Calculated properties

With ωB97X-D3(BJ), we obtain for the transition state of the gas-phase ligand exchange Zr(N(CH3)2)4 + BH3 → ZrH(N(CH3)2)3 + BH2N(CH3)2 (singlet path, step 2 of 2) a B-N distance (bond that the reaction forms) of 1.41 Å and a B-N Mayer bond order (bond that the reaction forms) of 1.27. With rev-vdW-DF2, we obtain for H2 on Si-terminated C54 TiSi2(111) with 10.3 preadsorbed Cl atoms per nm² (1.36 nm² cell) (remark: the surface itself rearranges; the layer rearranges into a lower form than its reference; an adsorbed state may be short-lived; the layer has a lower arrangement that the search missed; may include a further rebuilding of the surface) a H-H bond length within the adsorbate of 0.75 Å. Calculations on the band of the Si-Cl stretch of Cl bonded to Si (mixed with the Ru-Si stretch of Si bonded to three Cl and Ru; one mode per cell) at the reacting site after the step SiCl4 → SiCl3* + Cl* on adsorbate-free Ru(0001) (1.0 nm² cell) with rev-vdW-DF2 (remark: the product may have lower forms) yield a mean length of the stretching bonds of 2.072 Å. With RPBE//r2SCAN+rVV10, we obtain for the etch step (*Si)3SiCl + H(g) → (*Si)2SiHCl + *Si• (H• breaking the Si-Si back bond) on Si(111), with one Cl on each top Si atom (1.15 nm² cell) (remark: not checked against measurements) an adsorption energy before reaction (negative if bound) of 0.07 eV and a reaction energy (from the separated reactants to the product) of -0.31 eV. With r2SCAN+rVV10, we obtain for H adsorbed on clean GaN(10-10), coverage 18.3 nm⁻² (0.99 nm² cell) (remark: a rebuilt layer, which a real surface needn't reach) a shift of the vacuum level from the unmodified surface (against the potential deep in the slab) of 0.59 eV. Calculations on fcc Au symmetric tilt Σ5 (210)/[001] GB with O solute (most stable site, one solute atom per 0.76 nm²) with r²SCAN yield a shortest O-Au distance from the solute of 2.15 Å, a Bader charge of the O solute of -0.87 e and a Voronoi volume of the O solute of 14.6 Å³. With r2SCAN on HSE06 geometries, we obtain for the point defect Os(Si) in beta-Si3N4 (charge +1, spin 1/2, about Cs symmetry, nucleus: Si with 4 N at 1.73 Å, 5.36 Å from the atom with the most spin, mean of 2 alike) a net spin on the atom (in its Voronoi cell) of 0.001 electrons. Calculations on Al-terminated Ni2Al3(10-11) slab carrying adsorbed Ni(CH3C(O)CHC(CH2)O) with optB88-vdW//rev-vdW-DF2 (remark: the same calculation in rev-vdW-DF2 missed its lab check) yield a formation energy (against Ni(s), CH4(g), H2O(g) and H2(g)) of 2.15 eV. With HSE06 on r2SCAN geometries, we obtain for a Ga atom (bonded to 5 O; 3.82 Å from the defect) at an O vacancy holding one H (charge +1; as H on metal; the missing O was bonded to 3 Ga; nearest metals Ga at 1.7 Å, Ga at 2.1 Å, Ga at 2.2 Å, Ga at 3.4 Å and Ga at 3.6 Å) in amorphous In-Ga-O with In:Ga = 1:5 (remark: such values missed their lab check; a learned potential made the glass; the structure isn't a minimum in HSE06) a quadrupole coupling C_Q of ⁷¹Ga of -20.7 MHz. With HSE06, we obtain for B(Si)-F(C) in 4H-SiC (4H polytype, charge +1, spin 1/2, on the hexagonal site of Si and the quasi-cubic site of C, about C1 symmetry, nucleus: Si with 1 F at 1.83 Å and 3 C at 1.83 to 1.85 Å, 3.47 Å from the atom with the most spin) (remark: this charge is never the stable one; the isotropic part lacks core polarization) a principal ²⁹Si hyperfine value (smallest in size) of -1.43 MHz, a principal ²⁹Si hyperfine value (middle in size) of -2.01 MHz and a principal ²⁹Si hyperfine value (largest in size) of -17.5 MHz. With binary-encounter-Bethe (BEB) theory on G0W0 levels//ωB97X-D3(BJ), we obtain for gaseous ZnEt(tBu) (name: (tert-butyl)(ethyl)zinc) (remark: not checked against measurements) a total electron-impact ionization cross section at 70 eV of 21.2 Å², a total electron-impact ionization cross section at 100 eV of 20.8 Å², a total electron-impact ionization cross section at 200 eV of 16.8 Å², a total electron-impact ionization cross section at 500 eV of 10.2 Å² and a total electron-impact ionization cross section at 1000 eV of 6.33 Å². With ωB97X-D3(BJ), we obtain for gaseous Ru(CH2CHCHCH2)(SiH2Cl)Cl(CO)2 a dipole moment of 6.41 D. With HISS, we obtain for the point defect As(N) in w-AlN (net spin 1 μB at charge +3 and 2 μB at charge +2) (remark: the spin is unsure) a mass-weighted displacement ΔQ between the charge states (+3/+2) of 6.33 amu^½ Å and a largest displacement of an atom between the charge states (+3/+2) of 0.68 Å. With r2SCAN+rVV10, we obtain for one He atom on free-standing monolayer 1H-MoS2 with a hole of one ring (three Mo and three S columns) (at the transition state for passing through) a distance from the sheet's mid-plane of 1.14 Å, a lateral distance from the defect's centre of 0.05 Å, a Bader charge of He of -0.02 e, a shortest distance from the guest He to the sheet's Mo of 3.80 Å, a shortest distance from the guest He to the sheet's S of 3.45 Å and a widening of the opening (mean in-plane move of the nearest Mo atoms away from the guest) of 0.01 Å. Calculations on the gas-phase dissociation NbF5(NMe3) → NbF4(NMe3) + F with B2GP-PLYP-D3(BJ)//ωB97X-D3(BJ) (remark: not checked against measurements) yield a bond dissociation energy at 0 K of 5.39 eV. Calculations on a nearest-neighbor O_Te–O_Te pair on opposite sides of a free-standing 2H-MoTe2 monolayer with HSE06 (remark: not checked against measurements) yield a formation energy when neutral (from O2 gas and solid Te) of -3.24 eV. Calculations on tungsten diffusion via vacancies in Mo3Al (Pm-3n) (on Mo's site, paired with a vacancy of Mo) with optB86b-vdW on r2SCAN geometries (remark: not checked against measurements; activation energies built on it missed their lab check) yield a migration barrier (along [100]) of 3.37 eV, a upper bound on the migration barrier (in all three dimensions) of 3.42 eV and a top of the highest hop in which the guest moves (above the lowest guest-vacancy pair) of 3.38 eV. With TASK on r2SCAN geometries, we obtain for diamond (Fd-3m structure) in which aluminum substitutes for 3.12% of the carbon atoms (5.5×10²¹ impurities per cubic centimeter) (periodic array of neutral dopants, at the undoped r2SCAN lattice, no spin-orbit coupling) (remark: not checked against measurements) a Fermi level below the valence band edge (undoped host with as many holes in rigid bands) of 0.920 eV and a density of states at the Fermi level (undoped host with as many holes in rigid bands) of 9.8e+21 per eV per cm³. Calculations on a Zn atom (neighbours O at 1.90, 1.97, 2.01 and 2.15 Å; nearest metal Zn at 2.70 Å; 2.72 Å from the defect) at an O vacancy (charge +2; the missing O was bonded to 4 Zn; nearest metals Zn at 1.7 Å, Zn at 2.4 Å, Zn at 2.7 Å, Zn at 2.9 Å and In at 3.1 Å) in amorphous In-Zn-O with In:Zn = 1:5 with HSE06 on r2SCAN geometries (remark: such values missed their lab check; a learned potential made the glass; includes a lasting rearrangement of the glass) yield a quadrupole coupling C_Q of ⁶⁷Zn of -26.5 MHz and a field-gradient asymmetry η of 0.68. With r2SCAN+rVV10, we obtain for a C atom (in C5H7O2; bonded to O and 2 C; one of 2 alike) of reacted acetylacetone (enol) (split into C5H7O2 (on Ga) and H (on O)) on hydroxylated β-Ga2O3(010), with 5.8 terminal OH and 5.8 bridging OH per nm² (coverage 0.73 per nm²) (remark: other products may be lower) a bond length C-O of 1.28 Å, a shortest bond length C-C of 1.41 Å, a longest bond length C-C of 1.50 Å and a height above the adsorbate-free surface's top heavy atom of 1.0 Å. With r²SCAN, we obtain for V_Ga near the interface of SiO2 on polar Al0.25Ga0.75N surfaces (0.8 Å into the Al0.25Ga0.75N from interface 1, the metal face, (0001), of Al0.25Ga0.75N against SiO2, at a site bonded to 3 N + 1 O) (remark: one site in one model; a metastable level in HSE06; includes a wider rearrangement of the stack; the same calculation in HSE06 missed its lab check) a transition level above valence band of Al0.25Ga0.75N (+1/0) of 1.65 eV. Calculations on an ordered monolayer of the carboxylic acid C9H18O2 (R-COOH → RCOO* + H*, R = octyl, H* on a surface anion) on bare α-Al2O3(1-102) (4.11 molecules per nm², 1 per cell) with BEEF-vdW on rev-vdW-DF2 geometries (remark: not checked against measurements) yield a reaction energy per molecule (from the uncoated surface and the gas, negative if favourable) of -3.10 eV. With harmonic transition-state theory on RPBE//rev-vdW-DF2, we obtain for the reaction Mo(CH2CHCH2)Cp(CO)2* → Mo(CH2CHCH2)(CO)2* + (Cp)* on Mo(110) precovered with 11.4 O per nm² (1.75 nm² cell) (remark: the layer has a lower arrangement that the search missed; the layer rearranges into a higher form than its reference, and a lower one may exist; a lower path may have been missed; only an estimate, as no saddle converged; may be too fast, as any rise to the separated fragments isn't counted; DFT didn't follow the whole path) a log10 of the reaction probability per collision from the gas (300 °C, if the layer doesn't block it) of -45.3. Calculations on Be (P63/mmc) (in shear on (0001) along [1-100], other stresses relaxed) with RPBE (remark: the same calculation in r2SCAN missed its lab check) yield an ideal shear strength (first peak of the true stress) of 16.4 GPa.